Computed values

With r²SCAN, we obtain for tin substituting for indium (site 5 of 5) in In5GaNAs5 [P1, triclinic] (site fraction 1/10) a lattice constant a of 4.146 Å, a lattice constant b of 7.182 Å, a lattice constant c of 10.98 Å, a mean distance from the doped site to its 4 nearest neighbours of 2.607 Å and a change in volume per atom of 0.745 %.
With PBEsol, we obtain for MgGd3O [R-3m, rhombohedral] a lattice constant a of 6.803 Å and a lattice constant c of 8.361 Å.
Calculations on TiNb2Mo4Al [R-3m] with r²SCAN yield a lattice constant a of 4.505 Å and a lattice constant c of 21.96 Å.
Calculations on In3GaSe3S [Pmc2_1, orthorhombic] with HSE06+D3 yield a lattice constant a of 3.918 Å, a lattice constant b of 6.787 Å, a lattice constant c of 16.95 Å, a density of 5.034 g/cm³, a mean distance to the nearest neighbour of 2.521 Å and a mean spacing of the layers of 8.475 Å.
Calculations on Na2PbMnBr6 [R3, rhombohedral] with r²SCAN yield a lattice constant a of 7.293 Å and a lattice constant c of 19.72 Å.
Calculations on Pb substituting for Al in HfFePdAl [I-4m2] (1 in 8) with PBEsol yield a lattice constant a of 4.388 Å, a lattice constant c of 6.248 Å, a mean distance from the doped site to its 8 nearest neighbours of 2.774 Å and a change in volume per atom of 2.018 %.
With PBEsol, we obtain for Hf3Fe8Ga [Cm, monoclinic] a lattice constant a of 8.338 Å, a lattice constant b of 4.814 Å and a lattice constant c of 8.325 Å.
Calculations on Ti4VN4 [I4/m, tetragonal] with PBEsol yield a lattice constant a of 6.525 Å and a lattice constant c of 4.221 Å.